{"formula": "an O vacancy with added F near the interface of amorphous Al2O3 on amorphous InGaZnO4", "case": "6.6 Å into the amorphous InGaZnO4 from interface 2", "xc": "HSE06", "remark": "one site in one model; includes a wider rearrangement of the stack; not checked against measurements", "E_b(F) at constant q = +1 (vs. free F atom, E_b > 0 means bound) [eV]": 5.09, "dissociation energy for release of a free F atom, E_F = E_CBM of a-InGaZnO4 [eV]": 4.72}
{"formula": "C_O with an additional F near the a-SiO2/a-InGaZnO4 interface, model 2", "case": "2.0 Å into the amorphous InGaZnO4 from interface 1", "xc": "r2SCAN", "remark": "one site in one model; a nearby site is lower; a lower state of another sort isn't counted; includes a wider rearrangement of the stack; not checked against measurements", "E_b(F) at constant q = +2 (vs. free F atom, E_b > 0 means bound) [eV]": 3.94}